Simulation summary

Crystal; Space group; Case; Method; Substitution energy [eV]
anatase-type ZrO2; -; Nb on the Zr site (Nb_Zr), 1 in every 10 substituted; SevenNet-l3i5 (machine-learned potential); 2.64
cubic Si7Ge; P-43m; P on the Ge site (P_Ge), 1 in every 4 substituted; PET-OMat-S (machine-learned potential); -0.01